- La3Co2Ni4 [C2/m], Ba substituting for La (site 2 of 2), 1 in 9: r²SCAN+rVV10+SOC density of states within about 0.4 eV of the Fermi level 0.795 states/eV per atom
- SrPd4Ag [F-43m, No. 216], neutral missing strontium atom, 24-atom cell: HSEsol density of states within about 0.4 eV of the Fermi level 0.487 states/eV per atom
- In5Ga2As2Sb5 [R3m], neutral Sb vacancy (site 1 of 5), 42-atom cell: r2SCAN density of states within about 0.4 eV of the Fermi level 0.101 states/eV per atom
- LaAuGa6 [P4/mmm, No. 123]: LAK density of states within about 0.4 eV of the Fermi level 0.250 states/eV per atom
- Zr2W2C3 [R-3m, No. 166], tungsten-site hafnium, 1 in 8: PBEsol density of states within about 0.4 eV of the Fermi level 0.327 states/eV per atom
- SrRuSi3 [I4mm, No. 107], silicon-site aluminum (4-fold site), 1 in 27: r2SCAN density of states within about 0.4 eV of the Fermi level 0.476 states/eV per atom
- NaBa3Ta2O9 [P-3m1, No. 164], neutral missing barium atom (site 2 of 2), 45-atom cell: PBEsol density of states within about 0.4 eV of the Fermi level 0.748 states/eV per atom
- AgCu3In [P-1, No. 2], neutral missing indium atom, 30-atom cell: SG4 density of states within about 0.4 eV of the Fermi level 0.326 states/eV per atom
- Zr5C4N [C2/m, No. 12], carbon-site oxygen (site 2 of 2), 1 in 12: HISS density of states within about 0.4 eV of the Fermi level 0.160 states/eV per atom
- Ca5Bi3 [P63/mcm, No. 193], bismuth-site germanium, 1 in 12: r2SCAN density of states within about 0.4 eV of the Fermi level 0.255 states/eV per atom
- Sb4As2SeS2 [C2/m, No. 12]: PBEsol density of states within about 0.4 eV of the Fermi level 0.207 states/eV per atom
- TaMoNiAl [F-43m, No. 216]: PBEsol (remark: doubtful: the average over energy may be far from the value at the Fermi level itself, and can even change the other way) density of states within about 0.4 eV of the Fermi level 0.680 states/eV per atom
- Li2OsCl6 [R-3], Al substituting for Os, 1 in 4: r²SCAN+D3(BJ) (remark: doubtful) density of states within about 0.4 eV of the Fermi level 0.199 states/eV per atom
- layered perovskite Sr2RuO4 [I4/mmm, No. 139]: TM density of states within about 0.4 eV of the Fermi level 0.478 states/eV per atom
- Pt4SSe2Te5 [P3m1], neutral Se vacancy (site 2 of 2), 36-atom cell: rVV10 density of states within about 0.4 eV of the Fermi level 0.423 states/eV per atom
- Ba4PdZn3 [Pmm2, No. 25], neutral missing palladium atom, 32-atom cell: HSE06 density of states within about 0.4 eV of the Fermi level 0.750 states/eV per atom